Computed values

Ag$_{2}$HgSnSe$_{3}$Te (space group Cm) was studied in r2SCAN meta-GGA, where its lowest ω$_{opt}$(Γ) (< 0 if imaginary) equals 16.63 1/cm.
Within PET-OMat-S (machine-learned potential), Zr$_{8}$MnNi (space group C2/m) ([010] axis strained uniaxially by +1.5%) is found to have a volume of 20.5 Å3/atom.
Sn4GeS4Se6 (space group P3m1) (+2.4% uniaxial strain along [0001]) was studied in HSE06+D3, where its volume equals 25.1 Å3/atom.
Ba3SrFe2S9 (space group P3m1) was studied in DFT (PBEsol) (remark: not the ground state), where its lowest ω$_{opt}$(Γ) (< 0 if imaginary) equals -158.0 1/cm.
Within AM05, SrIrCo (space group Imma) is found to have a magnetic moment of 0.53 μ_B/atom.
Within r2SCAN meta-GGA, HfV$_{2}$C$_{2}$ (space group Immm) is found to have a volume of 12.0 Å3/atom.
SnZn$_{7}$S$_{7}$Se (space group P3m1) was studied in PBEsol+D3(BJ), where its volume equals 20.0 Å3/atom.
CdPd$_{5}$AlGa (space group I4mm) was studied in AM05, where its density of states N(E) averaged over approximately E$_{F}$ ± 0.2 eV equals 0.348 states/eV per atom.
Within DFT-LDA, Ni$_{4}$SiGe (space group Pmn2$_{1}$) is found to have a density of states N(E) averaged over approximately E$_{F}$ ± 0.4 eV of 0.425 states/eV per atom.
Within GLLB-SC, Ba2BiTaO6 (space group C2/m) (+1.5% biaxial strain in the (010) plane) is found to have an electron effective mass m* of 0.60 m₀.
Within TM, BSiSbN$_{4}$ (space group R3) is found to have a volume of 14.7 Å3/atom.
MnCr5 (space group Cmmm) was studied in revTPSS (remark: doubtful: it includes the strain energy of another functional's geometry), where its formation energy equals 0.04 eV per atom.
NaAu$_{3}$ZrTe$_{4}$ (space group Imm2) was studied in vdW-DF3-opt2, where its volume equals 30.5 Å3/atom.
Within rSCAN, Ca$_{2}$Zn$_{5}$Al$_{2}$ (space group P4/mmm) (remark: doubtful) is found to have a density of states N(E) averaged over approximately E$_{F}$ ± 0.2 eV of 0.396 states/eV per atom.
Within r2SCAN meta-GGA, NaLi$_{2}$Ba$_{3}$SbBi$_{2}$ (space group Imm2) is found to have a hole conductivity effective mass (directional harmonic mean) of 0.223 m₀.
Within r²SCAN+SOC, Pt$_{5}$Ga$_{3}$ (space group Pbam) is found to have a formation energy of -0.55 eV per atom.
Within rVV10, C$_{30}$H$_{16}$N$_{9}$ (space group P$\bar{1}$) (2 GPa) is found to have a maximum site-projected spin moment of 0.026 μB.
Within PET-MAD-S 1.6 (machine-learned potential), KSnP (space group P63mc) is found to have a K$_{0}$ of 31 GPa.
Cu$_{4}$ZnAl (space group P$\bar{1}$) was studied in r2SCAN meta-GGA, where its formation energy equals -0.14 eV per atom.
Nb$_{6}$AgHg$_{3}$ (space group Amm2) was studied in DFT (PBEsol), where its volume equals 18.2 Å3/atom.
Within r2SCAN meta-GGA, FePt3Ni12 (space group P4/mmm) (at 8 GPa) is found to have a density of states N(E) averaged over approximately E$_{F}$ ± 0.4 eV of 0.999 states/eV per atom, a spin polarisation of the electronic states near the Fermi level of -67.44 % and a maximum site-projected spin moment of 3.098 μB.
CdAc2O4 (space group I4/mmm) (on the lattice of MgAc2O4) was studied in DFT (PBEsol), where its mean nearest-neighbor separation equals 2.169 angstrom and its average of the 4 shortest interatomic distances from the Cd site equals 1.967 angstrom.
TiNb$_{3}$CN$_{3}$ (space group P3m1) ((0001) biaxial strain, ε = +1.6%) was studied in HSE06 hybrid DFT, where its density of states N(E) averaged over approximately E$_{F}$ ± 0.2 eV equals 0.343 states/eV per atom.
PbGe3Si14C2 (space group Pm) (+2% biaxial strain in the (100) plane, other dimensions held) was studied in DFT (PBEsol), where its E$_{strained}$ − E$_{unstrained}$ equals 10.11 meV/atom and its mean in-plane stress (negative in compression) equals 4.119 GPa.